Simulation summary

We ran r2SCAN+U+rVV10 on NiMnCl4 (P2/m) and found that its electron effective mass is 5.40 m_0. When TiFeAl5 (P4/mmm) is calculated with r2SCAN, the plasma energy ħω_p is 3.33 eV, the Fermi-surface rms average of vF is 3.99 ×10⁵ m/s, the interconnect figure of merit ρλ is 18.8 ×10⁻¹⁶ Ω m², the ωp,min is 3.11 eV, the highest plasma frequency ωp in any direction is 3.43 eV and the ρ0λ along the best axis is 17.5 ×10⁻¹⁶ Ω m². When MnKCs2F6 (I4/mmm, tetragonal) is calculated with r2SCAN+U, the absolute value of the nuclear quadrupole coupling constant of potassium is 1.86 MHz, the highest nuclear quadrupole resonance frequency of potassium is 0.931 MHz, the principal EFG component Vzz at the Mn site is -8.90 ×10²¹ V/m², the EFG asymmetry parameter η at the Mn site is 0.00, the absolute value of the nuclear quadrupole coupling constant of manganese is 71.0 MHz and the highest nuclear quadrupole resonance frequency of manganese is 21.3 MHz. We ran r2SCAN+rVV10 on BiScS3 (P21/m) and found that its principal EFG component Vzz at the Bi site is 20.4 ×10²¹ V/m², its EFG asymmetry parameter η at the Bi site is 0.26, its absolute value of the nuclear quadrupole coupling constant of bismuth is 208 MHz, its highest nuclear quadrupole resonance frequency of bismuth is 34.4 MHz, its principal EFG component Vzz at the Sc site is 0.83 ×10²¹ V/m² and its EFG asymmetry parameter η at the Sc site is 0.93. When YAu2Sn (P63/mmc) is calculated with r2SCAN, the absorption cross section per particle volume (C_abs/V) for a small sphere immersed in water, 400 to 700 nm is 15 μm²/μm³ and the absorption cross section per particle volume (C_abs/V) for a small sphere immersed in water, 700 to 1350 nm is 7.6 μm²/μm³. When W4Fe3N8 (C2/m, monoclinic) is calculated with r2SCAN, the formation energy is -0.39 eV/atom. We ran r2SCAN on Ru2Si3 (Pbcn) and found that its formation energy is -0.62 eV/atom. We ran r2SCAN on GaNiSc (C2/m, monoclinic) and found that its bare conduction-electron plasma energy Ep is 4.41 eV, its smallest eigenvalue of the unscreened plasma frequency tensor is 3.51 eV, its lowest-energy plasmon is 14.35 eV, its LSPR quality factor −ε′/ε″ (λ = 633 nm) is 0.15, its percentage of solar radiation absorbed by an opaque slab is 40 % and its luminous transmittance T_lum for a 10 nm thin film is 26 %. When Nb2ZrSb (Cmcm, orthorhombic) is calculated with r2SCAN, the average partial charge on zirconium by Bader partitioning is 1.22 e, the average partial charge on niobium by Bader partitioning is 0.19 e and the average partial charge on antimony by Bader partitioning is -1.61 e. When AlAgNa2As2 (Ibam, orthorhombic) is calculated with r2SCAN, the shortest Al–As bond length is 2.51 Å, the shortest Ag–As bond length is 2.78 Å and the shortest Na–As bond length is 3.01 Å. We ran r2SCAN+rVV10 shifted to the HSE06 gap on TaHSe2 (R3m, rhombohedral) and found that its n⊥c (λ = 589 nm) is 3.61 and its refractive index nc at 589 nm is 3.21. We ran r2SCAN+rVV10 shifted to the HSE06 gap on C30H44P2PtS2 (P-1, triclinic) and found that its optical absorption edge at 1 μm⁻¹ (direct transitions only) is 3.62 eV, its computed blueshift of the absorption onset from the bandgap is 0.02 eV, its optical absorption edge at 10 μm⁻¹ (direct transitions only) is 3.62 eV, its linear absorption coefficient (direct transitions, 589 nm) is 0.00 per μm and its photovoltaic efficiency limit of a 0.5 μm film from direct optical transitions is 0.8 %.